First-principles data

At the r2SCAN+rVV10//rev-vdW-DF2 level, the reaction Ru(acac)3* → Ru(CH3C(O)CHC(CH2)O)(acac)2* + H* on Ru(0001) precovered with 1.3 acac per nm² (1.59 nm² cell, acac: acetylacetonate) (remark: the same calculation in rev-vdW-DF2 missed its lab check on clean surfaces' barriers; any barrier to entering the layer is left out) shows an energy of the transition state relative to the gas-phase reactant of -2.90 eV.
According to optB88-vdW//rev-vdW-DF2, the decomposition of adsorbed SiH3OC(CH3)(CHC(CH3)(O)) to adsorbed acetylacetonate and adsorbed SiH3 on the silicon-terminated (011) face of RhSi in the MnP structure (indexed with b < a < c) (acac: acetylacetonate) (remark: the same calculation in rev-vdW-DF2 missed its lab check; DFT didn't follow the whole path) has an energy of the transition state relative to the gas-phase reactant of -1.14 eV.
According to r2SCAN+rVV10//rev-vdW-DF2, the dissociation of adsorbed SiH2F2 into adsorbed SiH2F and F on Ir(111) (remark: the same calculation in rev-vdW-DF2 missed its lab check; it probably has a faster way to split; only an estimate, as no saddle converged; a reactant or product has no intact minimum) has an energy of the transition state relative to the gas-phase reactant of -0.25 eV.
At the RPBE//rev-vdW-DF2 level, CH3CCH* → CH3CC* + H* on the Al-terminated RuAl(100) surface shows an energy of the transition state relative to the gas-phase reactant of -0.02 eV.
At the RPBE//rev-vdW-DF2 level, the surface reaction SiHBr3(ads) → SiHBr2(ads) + Br(ads) on C49-TiSi2(021) with Si termination (lattice parameters a < c < b) (remark: the saddle is mainly another motion than the bond's breaking; further bonds break past the saddle) shows an energy of the transition state relative to the gas-phase reactant of 0.72 eV.
At the r2SCAN+rVV10//rev-vdW-DF2 level, HI* dissociation into H* and I* on O-covered Mo(110) (10.7 O atoms nm⁻²) (1.12 nm² surface supercell) (remark: the same calculation in rev-vdW-DF2 missed its lab check on clean surfaces' barriers; the layer has a lower arrangement that the search missed; any barrier to entering the layer is left out; the saddle is mainly another motion than the bond's breaking) shows an energy of the transition state relative to the gas-phase reactant of -0.62 eV.
According to RPBE//rev-vdW-DF2, the reaction SiCl2F2* → SiClF2* + Cl* on Si-terminated PtSi(011) (axes b < a < c) has an energy of the transition state relative to the gas-phase reactant of 0.89 eV.
At the optB88-vdW//rev-vdW-DF2 level, RhCl(CO)2(a) → RhCl(CO)(a) + CO(a) on chlorine-precovered rhodium (111) at 6.0 Cl nm⁻² (1.01 nm² surface supercell) (remark: the same calculation in rev-vdW-DF2 missed its lab check on clean surfaces' barriers; any barrier to entering the layer is left out) shows an energy of the transition state relative to the gas-phase reactant of -1.90 eV.
At the RPBE//rev-vdW-DF2 level, the dissociation of adsorbed CH3C(CH2)OH into adsorbed CH2C(CH2)OH and H on Cu(111) shows an energy of the transition state relative to the gas-phase reactant of 1.65 eV.
According to r2SCAN+rVV10//rev-vdW-DF2, Al(Me-amd)I2* → AlI2* + Me-amd* on Al/Sc-terminated Al3Sc(111) (Me-amd: N,N'-dimethylacetamidinate) (remark: the same calculation in rev-vdW-DF2 missed its lab check; DFT didn't follow the whole path) has an energy of the transition state relative to the gas-phase reactant of -1.17 eV.
According to RPBE//rev-vdW-DF2, the reaction Si(CH3)3(N(C(CH3)(NCH(CH3)2))(CH(CH3)2))* → iPr-amd* + Si(CH3)3* on Co(0001) (iPr-amd: N,N'-diisopropylacetamidinate) has an energy of the transition state relative to the gas-phase reactant of 3.82 eV.
According to rev-vdW-DF2, the reaction Ni(PF3)4* → Ni(PF3)3* + PF3* on Al/Ni-terminated NiAl(110) precovered with 4.9 Al(CH3) per nm² (1.64 nm² surface supercell) (remark: this method missed its lab check on clean surfaces' barriers; any barrier to entering the layer is left out; only an estimate, as no saddle converged) has an energy of the transition state relative to the gas-phase reactant of 0.12 eV.